* TiNbC₂ (space group R3̄m): PBEsol lattice constant a 3.096 Å, lattice constant c 15.13 Å, density 6.535 g/cm³, mean distance to the nearest neighbour 2.179 Å
* Ti₃Pt (space group Pm3̄n), +1.5% [111] uniaxial strain: PBE density of states within about 0.2 eV of the Fermi level 1.248 states/eV per atom, energy relative to the unstrained cell 1.488 meV/atom, uniaxial stress, positive in tension 2.153 GPa
* KScHf₂O₆ (space group I4̄2m): PBEsol calculated smallest direct gap 3.262 eV
* CaTl₂C₂ (space group P3̄m1): rev-vdW-DF2 density 8.741 g/cm³, mean distance to the nearest neighbour 2.430 Å, lattice constant a 3.866 Å, lattice constant c 6.939 Å, mean distance from the Ca site to its 6 nearest neighbours 2.709 Å
* RhRuZn₂ (space group Fm3̄m): r2SCAN net moment 0.34 μB/atom
* ordered Cd₀.₂₅Zn₀.₇₅S₀.₇₅Se₀.₂₅ (space group P3m1): optB88-vdW calculated smallest direct gap 1.162 eV
* YGaAlN₃ (space group Cm): PBEsol calculated smallest direct gap 2.408 eV
* LiBe2CdGe (space group P4/nmm): PET-OMAD-S (machine-learned potential) energy of formation 0.23 eV/atom